Simulation summary

La2Ru2Br (P-6m2), species: Br; r2SCAN+rVV10; energy required to release solid Br: 3.16 eV per Br atom; first-step mass loss due to Br release: 14.3 %
Y2CoRu3Si4 (P-4m2); r²SCAN; density ρ: 6.74 g/cm³; decomposition energy (negative if stable): 14 meV/atom; cohesive energy per atom: 5.96 eV/atom; D(E_F): 0.44 per eV per atom
Mn2PN3 (P31); r2SCAN+rVV10; magnetic moment per atom: 0.00 μB per atom
CsSn6 (Fm-3); r²SCAN; average volume per atom: 49.4 Å^3/atom
Ca2Sc2S5 (Cmcm); r2SCAN+rVV10; average volume per atom: 21.3 Å^3/atom
BaNdMo2O6 (P4/mmm), spin-restricted; PBE (remark: 4f levels left out); theoretical energy band gap: 0.00 eV
Rb2Hg3S4 (Ibam); r²SCAN; theoretical smallest valence-to-conduction band separation at the same k-point: 2.14 eV
ZnCrF6 (R-3); r²SCAN; density ρ: 4.02 g/cm³; decomposition energy (negative if stable): -39 meV/atom; cohesive energy per atom: 3.97 eV/atom
O3-NaScO2; PBE0; theoretical smallest valence-to-conduction band separation at the same k-point: 7.34 eV; density ρ: 3.55 g/cm³; decomposition energy (negative if stable): -186 meV/atom
U2TiO6 (Ccce); r²SCAN; density ρ: 8.99 g/cm³; cohesive energy per atom: 7.16 eV/atom
Sr2BN2Br (R-3m); HSE06; theoretical energy band gap: 3.58 eV
K3TeO3F3 (R3); HSE06; theoretical energy band gap: 4.80 eV
Mn2Ga2S5 (P-3m1); PBE; maximum local moment m_max: 4.08 μB; saturation magnetic polarisation J_s: 0.00 T; E(lowest non-FM order) − E(FM): -92 meV per magnetic atom
KLaHf2S6 (Cm); r²SCAN; magnetic moment per atom: 0.00 μB per atom
Tl5Tm2Bi3Te10 (Cmcm); HSE06 (remark: 4f levels left out); theoretical energy band gap: 0.81 eV
La3Lu4YO12 (Pm); r²SCAN; density ρ: 8.09 g/cm³; decomposition energy (negative if stable): 25 meV/atom; cohesive energy per atom: 7.15 eV/atom
mercury(II) telluride (HgTe) (I-43d); r²SCAN; ΔH_f: -0.11 eV/atom [measured: HgTe (cubic, F-43m): formation enthalpy = -32.2 kJ/mol (298 K)]
KCdP (P-6m2); HSEsol; theoretical energy band gap: 0.85 eV
Cs2GeI2Br4 (I4/mmm); r²SCAN; theoretical smallest valence-to-conduction band separation at the same k-point: 0.51 eV; theoretical E_gap with SO coupling: 0.36 eV
LaAcNiO4 (Cmc21); r²SCAN; maximum local moment m_max: 1.59 μB; saturation magnetic polarisation J_s: 0.00 T; E(lowest non-FM order) − E(FM): -3 meV per magnetic atom
AuCu3-type YIn3; PBE; density ρ: 7.15 g/cm³; decomposition energy (negative if stable): -76 meV/atom; cohesive energy per atom: 3.21 eV/atom; D(E_F): 0.58 per eV per atom
Hf3TiBi5 (P63/mcm); r2SCAN+rVV10; theoretical energy band gap: 0.00 eV
LuRh4Zn3 (Cmmm); PBE; magnetic moment per atom: 0.00 μB per atom
Cs3NbO4 (Imm2); r2SCAN+rVV10; magnetic moment per atom: 0.00 μB per atom